melilite-type Y2Be2SiO7 / r2SCAN meta-GGA / r2SCAN band gap without spin-orbit coupling: 5.91 eV
thallium hafnium molybdenum oxide Tl8HfMo6O24 (C2/m) / r2SCAN meta-GGA / r2SCAN band gap without spin-orbit coupling: 3.68 eV